Calculations on an O atom (bonded to 1 In, 1 Ga and 1 Zn at 1.84 to 2.16 Å) in amorphous InGaZnO4 (quenched, defect-free, sample ID 3) with r²SCAN (remark: such values missed their lab check; a learned potential made the glass) yield a quadrupole coupling C_Q of ¹⁷O of 5.49 MHz and a field-gradient asymmetry η of 0.71.